{"formula": "cubic Ag", "sg": "Fm-3m", "case": "isolated 1.9 nm thick (111) slab, 8-atomic-layer film with current flowing along [1-21] at 300 K", "xc": "PBEsol + non-self-consistent spin-orbit coupling on rescaled r2SCAN geometries", "remark": "not checked against measurements", "G_ball/W (ΔEF = -0.2 eV) [G₀/nm]": 20.1, "G_ball/W (ΔEF = -0.1 eV) [G₀/nm]": 20.5, "G_ball/W (ΔEF = +0.1 eV) [G₀/nm]": 21.1, "G_ball/W (ΔEF = +0.2 eV) [G₀/nm]": 21.2}
{"formula": "hexagonal MoP", "sg": "P-6m2", "case": "isolated 1.75 nm thick (0001) slab, 11 atomic layers thick, Mo-terminated top and bottom, top side covered with 5.5 ordered O adatoms per nm², current in the [11-20] direction at 300 K", "xc": "PBEsol + non-self-consistent spin-orbit coupling on rescaled r2SCAN geometries", "remark": "not checked against measurements", "ballistic conductance per unit width [G₀/nm]": 11.8, "G_ballistic/A [×10¹⁵ S/m²]": 0.526, "ratio of ballistic conductance per cross-sectional area to that of the bulk": 0.839, "ratio of electrical conductivity to that of the bulk for a common constant relaxation time": 0.515, "ballistic conductance normalised by that of the bare film for the same transport direction": 0.858}
{"formula": "cubic Rh", "sg": "Fm-3m", "case": "isolated 0.66 nm thick (111) slab, 3-atomic-layer film with current flowing along [1-21] at 300 K", "xc": "PBEsol + non-self-consistent spin-orbit coupling on rescaled r2SCAN geometries", "remark": "not checked against measurements", "ballistic conductance per unit width [G₀/nm]": 17.0, "G_ballistic/A [×10¹⁵ S/m²]": 2.02, "ratio of ballistic conductance per cross-sectional area to that of the bulk": 0.885, "ratio of electrical conductivity to that of the bulk for a common constant relaxation time": 0.674}
{"formula": "cubic Cu", "sg": "Fm-3m", "case": "isolated 1.07 nm thick (100) slab, 6 layers of atoms, upper face decorated with ordered fluorine adatoms (7.8 nm⁻²), J ∥ [001], T = 300 K", "xc": "RPBE on rescaled r2SCAN geometries", "remark": "not checked against measurements", "ballistic conductance per unit width [G₀/nm]": 8.07, "G_ballistic/A [×10¹⁵ S/m²]": 0.568, "ratio of ballistic conductance per cross-sectional area to that of the bulk": 0.540, "ratio of electrical conductivity to that of the bulk for a common constant relaxation time": 0.390, "ballistic conductance normalised by that of the bare film for the same transport direction": 0.578}
{"formula": "W", "sg": "Im-3m", "case": "free-standing 0.48 nm thick (100) film, 3 atomic layers, 300 K, current along [011]", "xc": "RPBE on rescaled r2SCAN geometries", "remark": "not checked against measurements; functionals differ widely on its moments", "ballistic conductance per unit width [G₀/nm]": 10.7, "G_ballistic/A [×10¹⁵ S/m²]": 1.73, "ratio of ballistic conductance per cross-sectional area to that of the bulk": 2.11, "ratio of electrical conductivity to that of the bulk for a common constant relaxation time": 1.31, "majority-spin fraction of the ballistic conductance [%]": 60}
{"formula": "cubic NiAl", "sg": "Pm-3m", "case": "isolated 1.82 nm thick (110) slab, 9-atomic-layer film with current flowing along [1-10] at 300 K", "xc": "r2SCAN", "remark": "not checked against measurements", "G_ball/W (ΔEF = -0.2 eV) [G₀/nm]": 21.4, "G_ball/W (ΔEF = -0.1 eV) [G₀/nm]": 21.3, "G_ball/W (ΔEF = +0.1 eV) [G₀/nm]": 20.6, "G_ball/W (ΔEF = +0.2 eV) [G₀/nm]": 21.1}
{"formula": "PtSi", "sg": "Pnma", "case": "free-standing 0.84 nm thick (100) film, 12 atomic layers, both faces Si-terminated and cut 0.96 Å above the next Pt layer, 300 K, current along [010]", "xc": "PBEsol + non-self-consistent spin-orbit coupling on rescaled r2SCAN geometries", "remark": "not checked against measurements", "G_ball/W (ΔEF = -0.2 eV) [G₀/nm]": 6.36, "G_ball/W (ΔEF = -0.1 eV) [G₀/nm]": 5.89, "G_ball/W (ΔEF = +0.1 eV) [G₀/nm]": 5.36, "G_ball/W (ΔEF = +0.2 eV) [G₀/nm]": 4.81}
{"formula": "NiSi", "sg": "Pnma", "case": "free-standing 0.77 nm thick (100) film, 12 atomic layers, both faces Si-terminated and cut 0.87 Å above the next Ni layer, with 5.4 N atoms/nm² adsorbed in an ordered layer on the top face, 300 K, current along [010]", "xc": "PBEsol on rescaled r2SCAN geometries", "remark": "not checked against measurements; partly reconstructed from the ideal cut", "G_ball/W (ΔEF = -0.2 eV) [G₀/nm]": 5.66, "G_ball/W (ΔEF = -0.1 eV) [G₀/nm]": 5.24, "G_ball/W (ΔEF = +0.1 eV) [G₀/nm]": 7.50, "G_ball/W (ΔEF = +0.2 eV) [G₀/nm]": 7.08}